DFT results

Within r2SCAN meta-GGA, Cu2Te2Se (R-3m, #166) is found to have a lowest optical phonon frequency at Γ (imaginary shown as negative) of -43.30 cm^-1.
V2CSn MAX phase (P63/mmc, #194) was studied in r2SCAN meta-GGA, where its lowest optical phonon frequency at Γ (imaginary shown as negative) equals 74.70 cm^-1.
CdRb2Cl2Br2 (I4/mmm, #139) was studied in WC, where its lowest optical phonon frequency at Γ (imaginary shown as negative) equals 32.93 cm^-1.
Within GGA-PBEsol, V2ZnO6 (C2, #5) (biaxially strained by +1.5% in the (100) plane, cell otherwise fixed) is found to have a lowest optical phonon frequency at Γ (imaginary shown as negative) of 59.68 cm^-1, a mean high-frequency relative permittivity of 4.540 and a directionally averaged long-wavelength refractive index of 2.131.
RbCsHCl (R3m, #160) ((0001) biaxial strain, ε = +0.8%) was studied in HSE06 hybrid DFT, where its lowest optical phonon frequency at Γ (imaginary shown as negative) equals 46.89 cm^-1.
Within GGA-PBEsol, Ir2Ru4NbTa (I4/mmm, #139) (using the TaNbRu4Ni2 cell parameters) is found to have a lowest optical phonon frequency at Γ (imaginary shown as negative) of 108.9 cm^-1.
InB3N4 (P-4m2, #115) was studied in r2SCAN meta-GGA, where its lowest optical phonon frequency at Γ (imaginary shown as negative) equals 150.2 cm^-1.
Within GFN1-xTB (tight binding), 3R-WS2 (R3m) (+3.6% shear strain between [11-20] and [1-100]) is found to have a lowest optical phonon frequency at Γ (imaginary shown as negative) of 304.9 cm^-1.